DFT results

Cd2PdY3 in P4/mmm, No. 123 was studied in r2SCAN, where its density of electronic states g(E) within roughly 0.2 eV on either side of the Fermi level equals 0.692 states/eV per atom.
Cu2FeGa4 in I4/mmm, No. 139 (-3% biaxial strain in the (100) plane, other dimensions held) was studied in HSE06, where its density of electronic states g(E) within roughly 0.2 eV on either side of the Fermi level equals 0.316 states/eV per atom, its total energy per atom referenced to zero strain equals 24.66 meV atom⁻¹ and its average in-plane stress (tensile positive) equals -10.12 GPa.
barium metaantimonate (BaSb2O6) in P4/mmm, No. 123 was studied in revTPSS, where its density of electronic states g(E) within roughly 0.2 eV on either side of the Fermi level equals 0.220 states/eV per atom.
CN2Ta2Zr in P3m1, No. 156 was studied in LDA (VWN), where its density of electronic states g(E) within roughly 0.2 eV on either side of the Fermi level equals 0.401 states/eV per atom.
AgSr in Pm-3m, No. 221 (on the lattice of SrMg) was studied in HSE06, where its density of electronic states g(E) within roughly 0.2 eV on either side of the Fermi level equals 0.802 states/eV per atom and its average Fermi velocity equals 6.164 10⁵ m/s.
IrTi in Cmcm, No. 63 was studied in PBEsol, where its density of electronic states g(E) within roughly 0.2 eV on either side of the Fermi level equals 0.870 states/eV per atom, its isotropic shear modulus μ (Hill approximation) equals 87.11 GPa, its VRH-averaged elastic modulus E equals 233.9 GPa, its structural energy difference relative to the Cmmm form equals 5.66 meV atom⁻¹, its ν_VRH equals 0.343 and its longitudinal wave velocity of the polycrystalline aggregate equals 5.162 km/s.
Within HSE06, AgAs2AuBa2 in P-6m2, No. 187 is found to have a density of electronic states g(E) within roughly 0.2 eV on either side of the Fermi level of 0.017 states/eV per atom.
Al2Au2CuSc2Zn in P-4m2, No. 115 was studied in GAM, where its density of electronic states g(E) within roughly 0.2 eV on either side of the Fermi level equals 0.242 states/eV per atom.
ordered RhCd0.5Hg1.5 in Cmmm, No. 65 (+3% uniaxial strain along [010], other dimensions held) was studied in SOGGA11, where its density of electronic states g(E) within roughly 0.2 eV on either side of the Fermi level equals 0.426 states/eV per atom, its total energy per atom referenced to zero strain equals 4.634 meV atom⁻¹ and its axial stress under uniaxial loading (tensile positive) equals 3.405 GPa.
AgIn4Ni in P4/mmm, No. 123 (at 3 GPa) was studied in AM05, where its density of electronic states g(E) within roughly 0.2 eV on either side of the Fermi level equals 0.356 states/eV per atom.
Within LDA, GeSbTe3 in P2_1/m, No. 11 (remark: doubtful) is found to have a density of electronic states g(E) within roughly 0.2 eV on either side of the Fermi level of 0.576 states/eV per atom.
Within PBEsol, Cu3Ni in Pm-3m, No. 221 is found to have a density of electronic states g(E) within roughly 0.2 eV on either side of the Fermi level of 0.574 states/eV per atom, an average Fermi velocity of 4.181 10⁵ m/s, an isotropic shear modulus μ (Hill approximation) of 61.63 GPa, a VRH-averaged elastic modulus E of 166.7 GPa, a C11 of 228.4 GPa and a C12 of 167.4 GPa.